| Compound | Space group | System | Functional | Remark | ω_max(Γ) [cm⁻¹] |
|---|---|---|---|---|---|
| MgO | - | two-dimensional structure | GGA-PBEsol | without LO-TO splitting | 551 |
| MnAl | Pm3̄m | - | r²SCAN | doubtful; without LO-TO splitting | 308 |